## hydroxylated α-Al2O3(0001), with 15.3 bridging OH per nm², intact adsorbed tricarbonyl(2,3-dimethylbutadiene)ruthenium, coverage 0.73 per nm²
r2SCAN on r2SCAN+rVV10 geometries results
shift of the vacuum level by the adsorbate (relative to the adsorbate-free surface): 0.89 eV

## alpha-Ga2O3 [R-3c], La on Ga's site, neutral, La relaxed off the site, 1e20 defects/cm³, averaged over directions
HSE06 (partly with r2SCAN force constants) + T-matrix and Boltzmann transport results
remark: the same calculation in r2SCAN missed its lab check; the change in the bonds probably reaches beyond the atoms calculated
lattice thermal conductivity at 300 K (free paths limited by boundaries to 20 nm): 5.02 W/(m K)
lattice thermal conductivity at 300 K (free paths limited by boundaries to 100 nm): 7.22 W/(m K)
lattice thermal conductivity at 300 K (free paths limited by boundaries to 1000 nm): 10.2 W/(m K)

## β-Si3N4(0001) terminated with 6.0 NH2 and 6.0 NH groups per nm², reaction Ga-N-H* + SiH2Cl2 → Ga-N-SiH2Cl* + HCl (next cycle's ligand exchange; following N-H* + GaMe3 → N-GaMe2* + CH4 and then N-GaMe2* + NH3 → N-GaMe(NH2)* + CH4 and then N-GaMe(NH2)* + NH3 → N-Ga(NH2)2* + CH4; the grafted Ga is bonded to one N and one NH2 of the surface), 1.50 nm² supercell
transition-state theory on rev-vdW-DF2//r2SCAN+rVV10 results
remark: r2SCAN+rVV10 missed its lab check on barriers; a higher saddle may lie on the way; the products lie above the transition state
log10 of the rate of crossing the barrier in s⁻¹ (from the gas at 1 Torr, per free site, 300 °C): 2.9
log10 of the rate of crossing the barrier in s⁻¹ (from the gas at 1 Torr, per free site, 400 °C): 2.7
log10 of the rate constant of crossing the barrier in s⁻¹ (from the adsorbed state, 100 °C): -0.6
log10 of the rate constant of crossing the barrier in s⁻¹ (from the adsorbed state, 200 °C): 2.3
log10 of the rate constant of crossing the barrier in s⁻¹ (from the adsorbed state, 300 °C): 4.3
log10 of the rate constant of crossing the barrier in s⁻¹ (from the adsorbed state, 400 °C): 5.6

## cadmium telluride (CdTe), Ti_Cd
DD-RSH-CAM results
remark: this method missed its lab check on levels
zero phonon line (electron capture at charge +1): 1.29 eV
relaxation energy (electron capture at charge +1): 0.25 eV
mean phonon energy (electron capture at charge +1): 18 meV
lower bound on the Huang Rhys factor (electron capture at charge +1): 14.5
classical barrier to nonradiative capture (electron capture at charge +1): 1.05 eV
emission peak if radiative (electron capture at charge +1): 1.03 eV